Simulation summary

* bare amorphous HfO2, reaction [C2H6N]* + MoCl5 → Cl* + [C2H6N]MoCl4* at a full inhibitor layer of (dimethylamino)trimethylsilane (bound by SiMe3(NMe2) → SiC3H9* + C2H6N*; 0.8 per nm²), 1.19 nm² cell: r²SCAN+rVV10 (remark: not checked against measurements; from a constrained structure, not a true saddle; one patch of a glass that a learned potential made; the true top may be higher) transition-state energy (relative to the separated reactants) -1.23 eV, activation barrier (from the adsorbed state) 1.89 eV
* hydroxylated m-ZrO2(-111) with 4.5 bridging OH/nm², reaction O-H* + Hf(NMe2)4 → O-Hf(NMe2)3* + HNMe2 (Hf(NMe2)4 = tetrakis(dimethylamido)hafnium) at a full inhibitor layer of acetylacetone (enol) (bound by Hacac + OH* → C5H7O2* + H2O; 3.0 per nm²), 1.33 nm² surface unit cell: optB88-vdW//r²SCAN+rVV10 (remark: not checked against measurements; a higher saddle may lie on the way; an unconfirmed saddle) transition-state energy (relative to the separated reactants) 1.86 eV, activation barrier (from the adsorbed state) 2.65 eV, shift of the transition-state energy by the inhibitor (inhibited less uninhibited surface, each at its best site) 4.08 eV
* Si40C44H60 model of a-SiC:H at 42 at% H, reaction Si-C + H2 → Si-H + H-C of one molecule with one Si-C bond, at one 2.1 Å bond picked for a low product, with the attacked Si bonded to 4 C, and the leaving C to 4 Si at angles of 98°, 109° and 128° to the bond: rev-vdW-DF2 on r²SCAN+rVV10 geometries (remark: barely checked against measurements; the glass is a bond-switching model; other bonds change too; probably about 0.2 eV too low, to judge by coupled cluster on molecules) transition-state energy (relative to the free gas and the empty glass) 2.03 eV, activation barrier (from the molecule's lowest state beside the bond) 1.09 eV
* low-k organosilicate glass (SiCOH) with a 1:1 CH3:Si ratio (Si22C22O33H66 supercell), reaction Si-O + HBr → Si-Br + H-O of one molecule with one Si-O bond, at one 1.64 Å bond picked for a low transition state, with the attacked Si bonded to O at 1.62, O at 1.64, O at 1.65 and C at 1.84 Å, and the leaving O to 2 Si at an angle of 127° to the bond: PBE0-D3(BJ) on r²SCAN+rVV10 geometries (remark: barely checked against measurements; the glass is a bond-switching model; probably about 0.2 eV too low, to judge by coupled cluster on molecules) transition-state energy (relative to the free gas and the empty glass) 0.72 eV, activation barrier (from the molecule's lowest state beside the bond) 1.23 eV
* non-crystalline Si2N2O, reaction Si-O + HF → Si-F + H-O of one molecule with one Si-O bond, avg. over 3 typical bond sites: r²SCAN+rVV10 (remark: barely checked against measurements; a learned potential made the glass; probably about 0.2 eV too low, to judge by coupled cluster on molecules; at some sites the attacked bond doesn't fully break; at some sites a higher saddle may lie on the way) transition-state energy (relative to the free gas and the empty glass) 1.51 eV, activation barrier (from the molecule's lowest state beside the bond) 1.72 eV
* clean tungsten (110) surface, reaction Hf(NMe2)4 → C8H23HfN4* + H* (by C-H scission; Hf(NMe2)4 = tetrakis(dimethylamido)hafnium) at a full inhibitor layer of acetylacetone (enol) (bound by Hacac → C5H7O2* + ½ H2; 2.7 per nm²), less one molecule per cell,, 1.48 nm² surface unit cell: rev-vdW-DF2//r²SCAN+rVV10 (remark: not checked against measurements) transition-state energy (relative to the separated reactants) -0.33 eV, activation barrier (from the adsorbed state) 0.40 eV, shift of the transition-state energy by the inhibitor (inhibited less uninhibited surface, each at its best site) 2.71 eV, reaction energy (from the separated reactants to the adsorbed products) -1.13 eV
* amorphous SiO2 surface bearing 4.1 OH groups per nm², reaction O-H* + MoO2Cl2 → O-MoO2Cl* + HCl at a full inhibitor layer of pivalic acid (bound by tBuCOOH + OH* → C5H9O2* + H2O; 2.8 per nm²), less one molecule per cell,, 1.45 nm² surface unit cell: rev-vdW-DF2//r²SCAN+rVV10 (remark: not checked against measurements; one patch of a glass that a learned potential made; the slab has a lower form) transition-state energy (relative to the separated reactants) 0.25 eV, activation barrier (from the adsorbed state) 0.71 eV, reaction energy (from the separated reactants to the adsorbed products) -0.01 eV, reaction energy (from the separated reactants to the separated products) 0.02 eV
* amorphous Al2O3 surface bearing 7.2 OH groups per nm², reaction [C6H5N]H* + Ru(EtCp)2 → [C6H5N]Ru(EtCp)* + EtCpH (Ru(EtCp)2 = bis(ethylcyclopentadienyl)ruthenium) at a full inhibitor layer of aniline (bound by aniline + OH* → C6H6N* + H2O; 4.5 per nm²), less one molecule per cell,, 1.11 nm² surface unit cell: rev-vdW-DF2//r²SCAN+rVV10 (remark: not checked against measurements; a higher saddle may lie on the way; one patch of a glass that a learned potential made; the slab has a lower form) transition-state energy (relative to the separated reactants) 3.27 eV
* amorphous silicon oxyfluoride (SiOF) whose F atomic fraction is 7% (represented by Si36F8O68), reaction Si-O + HCl → Si-Cl + H-O of one molecule with one Si-O bond, at one 1.59 Å bond picked as typical, with the attacked Si bonded to 1 F and 3 O, and the leaving O to 2 Si at an angle of 153° to the bond: PBE0-D3(BJ) on r²SCAN+rVV10 geometries (remark: barely checked against measurements; the glass is a bond-switching model; probably about 0.2 eV too low, to judge by coupled cluster on molecules; the attacked bond doesn't fully break) transition-state energy (relative to the free gas and the empty glass) 1.78 eV, activation barrier (from the molecule's lowest state beside the bond) 2.02 eV
* amorphous carbon-doped silicon oxide (SiCOH) with a methyl/Si molar ratio of two thirds (represented by Si27C18O45H54), reaction Si-O + HCl → Si-Cl + H-O of one molecule with one Si-O bond, single site chosen for a low-energy transition state: bond length 1.65 Å, Si under attack with 3 O and 1 C neighbors, departing O with 2 Si neighbors and a bond angle of 127°: r²SCAN on r²SCAN+rVV10 geometries (remark: barely checked against measurements; the glass is a bond-switching model; probably about 0.2 eV too low, to judge by coupled cluster on molecules) transition-state energy (relative to the free gas and the empty glass) 0.98 eV, activation barrier (from the molecule's lowest state beside the bond) 0.97 eV
* amorphous Si3N4, surface groups: 4.3 NH2/nm² + 4.3 NH/nm², reaction Ru(tmm)(CO)3 → Ru(tmm)(CO)2* + CO (Ru(tmm)(CO)3 = tricarbonyl(trimethylenemethane)ruthenium) at a full inhibitor layer of butanoic acid (bound by nPrCOOH + NH2* → C4H7O2* + NH3; 4.3 per nm²), 1.16 nm² surface unit cell: ωB97M-V//r²SCAN+rVV10 (remark: not checked against measurements; from a constrained structure, not a true saddle; its edge-sharing tetrahedra may be unusually reactive; one patch of a glass that a learned potential made; the slab has a lower form) transition-state energy (relative to the separated reactants) 2.61 eV, activation barrier (from the adsorbed state) 3.23 eV, shift of the transition-state energy by the inhibitor (inhibited less uninhibited surface, each at its best site) 1.76 eV
* non-crystalline Ga2O3, reaction Ga-O + H2O → Ga-OH + H-O of one molecule with one Ga-O bond, avg. over 3 typical bond sites: PBE0-D3(BJ) on r²SCAN+rVV10 geometries (remark: barely checked against measurements; a learned potential made the glass; probably about 0.2 eV too low, to judge by coupled cluster on molecules; the search is unsure in glasses with a metal; many such bonds gave no path; at some sites the attacked bond doesn't fully break) transition-state energy (relative to the free gas and the empty glass) 1.46 eV
* amorphous WO3 with 4.1 OH per nm² (a model of tungsten's native oxide), reaction [C4H9O3P]H* + Ru(EtCp)2 → [C4H9O3P]Ru(EtCp)* + EtCpH (Ru(EtCp)2 = bis(ethylcyclopentadienyl)ruthenium) at a full inhibitor layer of butylphosphonic acid (bound by BuPO3H2 + OH* → PC4H10O3* + H2O; 1.4 per nm²), less one molecule per cell,, 1.46 nm² cell: HSE06-D3(BJ)//r²SCAN+rVV10 (remark: not checked against measurements; one patch of a glass that a learned potential made) transition-state energy (relative to the separated reactants) 1.12 eV, activation barrier (from the adsorbed state) 2.61 eV, reaction energy (from the separated reactants to the adsorbed products) 0.05 eV, reaction energy (from the separated reactants to the separated products) 1.92 eV
* amorphous TiSi2O6, reaction Ti-O + H2O → Ti-OH + H-O of one molecule with one Ti-O bond, mean over 3 typical bonds: PBE0-D3(BJ) on r²SCAN+rVV10 geometries (remark: barely checked against measurements; a learned potential made the glass; probably about 0.2 eV too low, to judge by coupled cluster on molecules; the search is unsure in glasses with a metal; at some sites the attacked bond doesn't fully break; at some sites a higher saddle may lie on the way) transition-state energy (relative to the free gas and the empty glass) 0.51 eV
* clean ruthenium (0001) surface, reaction Ru(tmm)(CO)3 → Ru(tmm)(CO)2* + CO* (Ru(tmm)(CO)3 = tricarbonyl(trimethylenemethane)ruthenium) at a full inhibitor layer of methanethiol (bound by MeSH → CH3S* + ½ H2; 6.3 per nm²), less one molecule per cell,, 1.57 nm² surface unit cell: r²SCAN+rVV10 (remark: not checked against measurements; the inhibitors move aside, over an unknown barrier; the top may be a constrained point on the way into the layer) transition-state energy (relative to the separated reactants) 0.49 eV, shift of the transition-state energy by the inhibitor (inhibited less uninhibited surface, each at its best site) 4.43 eV
* amorphous RuO2 film on Ru(0001) bearing 3.8 OH/nm² (model of the native oxide on Ru), reaction MoOF4 → MoOF3* + F*, 1.57 nm² surface unit cell: RPBE//r²SCAN+rVV10 (remark: r2SCAN+rVV10 missed its lab check on barriers; a structure isn't fully relaxed; its electronic state is in doubt; one patch of a glass that a learned potential made) transition-state energy (relative to the separated reactants) 0.62 eV
* silicon oxycarbide (amorphous, 9 at% C, 0 at% H, model formula Si42C10O64), reaction Si-O + NH3 → Si-NH2 + H-O of one molecule with one Si-O bond, scission of a representative 1.66 Å bond, with 3 O and 1 C around the attacked silicon and 2 Si subtending 129° at the leaving oxygen: rev-vdW-DF2 on r²SCAN+rVV10 geometries (remark: barely checked against measurements; the glass is a bond-switching model; probably about 0.2 eV too low, to judge by coupled cluster on molecules) transition-state energy (relative to the free gas and the empty glass) 1.41 eV
* non-crystalline SiOCN with 11 atom % H (represented by Si40O40N18C10H14), reaction Si-N + H2O → Si-OH + H-N of one molecule with one Si-N bond, avg. over 3 typical bond sites: r²SCAN on r²SCAN+rVV10 geometries (remark: barely checked against measurements; the glass is a bond-switching model; probably about 0.2 eV too low, to judge by coupled cluster on molecules; at some sites the attacked bond doesn't fully break; at some sites it includes a lasting rearrangement of the glass; at some sites a higher saddle may lie on the way) transition-state energy (relative to the free gas and the empty glass) 1.61 eV
* non-crystalline SiBCN with 8 atom % H (represented by Si28B24N54C8H10), reaction B-C + H2 → B-H + H-C of one molecule with one B-C bond, at one 1.42 Å bond picked for a low product, with the attacked B bonded to 1 N and 1 C, and the leaving C to 1 B and 2 Si at angles of 117° and 125° to the bond: r²SCAN on r²SCAN+rVV10 geometries (remark: barely checked against measurements; the glass is a bond-switching model; other bonds change too; this glass's gap and easiest reactions may be those of defects; probably about 0.2 eV too low, to judge by coupled cluster on molecules; the attacked bond doesn't fully break) transition-state energy (relative to the free gas and the empty glass) 1.34 eV, activation barrier (from the molecule's lowest state beside the bond) 1.42 eV
* non-crystalline As2Se3, reaction As-Se + H2O → As-OH + H-Se of one molecule with one As-Se bond, at one 2.4 Å bond picked as typical, with the attacked As bonded to 3 Se, and the leaving Se to 1 Se and 1 As at an angle of 97° to the bond: rev-vdW-DF2 on r²SCAN+rVV10 geometries (remark: barely checked against measurements; a learned potential made the glass; probably about 0.2 eV too low, to judge by coupled cluster on molecules) transition-state energy (relative to the free gas and the empty glass) 1.24 eV, activation barrier (from the molecule's lowest state beside the bond) 1.72 eV
* non-crystalline HfF4, ligand transfer F* + AlCl(CH3)2 → Cl* + AlF(CH3)2, which hands Cl to a top Hf atom (originally bonded to 6 F), surface unit cell of 1.39 nm²: r²SCAN+rVV10 (remark: this method missed its lab check on barriers; a barrierless path may exist; a lower path may exist; much of the barrier may be the way back from a partly reacted state; one site of one small amorphous model) transition-state energy (relative to the separated reactants) -0.85 eV, reverse barrier (from the adsorbed products) 0.71 eV
* clean copper (111) surface, reaction Hf(NMe2)4 → C8H23HfN4* + H* (by C-H scission; Hf(NMe2)4 = tetrakis(dimethylamido)hafnium) at a full inhibitor layer of methanesulfonic acid (bound by MeSO3H → CH3SO3* + ½ H2; 5.4 per nm²), less one molecule per cell,, 1.48 nm² surface unit cell: optB88-vdW//r²SCAN+rVV10 (remark: not checked against measurements; an unconfirmed saddle; the inhibitors move aside, over an unknown barrier; the reference layer relaxed to a lower form) transition-state energy (relative to the separated reactants) -1.08 eV, activation barrier (from the adsorbed state) 0.48 eV
* amorphous TiO2 surface bearing 4.1 OH groups per nm², reaction O-H* + MoCl5 → O-MoCl4* + HCl at a full inhibitor layer of aniline (bound by aniline + OH* → C6H6N* + H2O; 2.7 per nm²), less one molecule per cell,, 1.46 nm² surface unit cell: r²SCAN+rVV10 (remark: not checked against measurements; from a constrained structure, not a true saddle; one patch of a glass that a learned potential made; the products lie above the transition state) transition-state energy (relative to the separated reactants) -1.32 eV, shift of the transition-state energy by the inhibitor (inhibited less uninhibited surface, each at its best site) -0.34 eV
* non-crystalline Al2SiO5, reaction Si-O + HF → Si-F + H-O of one molecule with one Si-O bond, for cleavage of one typical Si–O bond of length 1.7 Å, Si center bound to 4 O, departing O bound to 2 Si and 1 Al, angles at O of 92° and 139° to the bond: r²SCAN+rVV10 (remark: barely checked against measurements; a learned potential made the glass; other bonds change too; probably about 0.2 eV too low, to judge by coupled cluster on molecules; the search is unsure in glasses with a metal; includes a lasting rearrangement of the glass) transition-state energy (relative to the free gas and the empty glass) 1.02 eV
* clean (100) surface of TiN, reaction [C6H5N]H* + MoF6 → [C6H5N]MoF5* + HF at a full inhibitor layer of aniline (bound by aniline → C6H6N* + ½ H2; 4.5 per nm²), 1.78 nm² surface unit cell: r²SCAN+rVV10 (remark: not checked against measurements; from a constrained structure, not a true saddle; the top may be a constrained point on the way into the layer) transition-state energy (relative to the separated reactants) 0.53 eV
* clean cobalt (0001) surface, reaction Hf(NMe2)4 → C8H23HfN4* + H* (by C-H scission; Hf(NMe2)4 = tetrakis(dimethylamido)hafnium) at a full inhibitor layer of 3-hexyne (bound by hexyne → C6H9* + ½ H2; 3.4 per nm²), less one molecule per cell,, 1.47 nm² surface unit cell: optB88-vdW//r²SCAN+rVV10 (remark: not checked against measurements) transition-state energy (relative to the separated reactants) -0.07 eV, activation barrier (from the adsorbed state) 0.97 eV, reaction energy (from the separated reactants to the adsorbed products) -0.49 eV
* hydrogenated amorphous silicon carbonitride (SiCN:H) with 39% H (modelled as Si36N22C28H54), reaction Si-N + H2 → Si-H + H-N of one molecule with one Si-N bond, at one 1.78 Å bond picked as typical, with the attacked Si bonded to 3 N and 1 C, and the leaving N to 3 Si at angles of 120° and 125° to the bond: PBE0-D3(BJ) on r²SCAN+rVV10 geometries (remark: barely checked against measurements; the glass is a bond-switching model; other bonds change too; probably about 0.2 eV too low, to judge by coupled cluster on molecules; the highest of 3 saddles; a higher saddle may lie on the way) transition-state energy (relative to the free gas and the empty glass) 2.13 eV, activation barrier (from the molecule's lowest state beside the bond) 2.23 eV
* amorphous InGaZnO4 surface bearing 6.9 OH groups per nm², reaction [C6H6N]* + HfCl4 → Cl* + [C6H6N]HfCl3 at a full inhibitor layer of aniline (bound by aniline + OH* → C6H6N* + H2O; 4.3 per nm²), less one molecule per cell,, 1.16 nm² surface unit cell: rev-vdW-DF2//r²SCAN+rVV10 (remark: not checked against measurements; from a constrained structure, not a true saddle; one patch of a glass that a learned potential made; the slab has a lower form) transition-state energy (relative to the separated reactants) -0.09 eV, activation barrier (from the adsorbed state) 0.95 eV